DFT results

- GaSbTe (Pnma, #62), temperature: 600, bands: hse06, carriers: electrons, doping: 19: strained cells' stresses (r2SCAN) AMSET input longitudinal modulus 48 GPa
- AgAlSi<sub>2</sub>As<sub>4</sub> (I-4, #82), temperature: 600, bands: hse06, carriers: electrons, doping: 19: strained cells' stresses (r2SCAN) AMSET input longitudinal modulus 131 GPa